| Compound | Symmetry | Method | Superconducting transition temperature from isotropic Eliashberg theory [K] |
|---|---|---|---|
| TiTeSe | P3m1 | isotropic Eliashberg theory in PBEsol | 0.1 |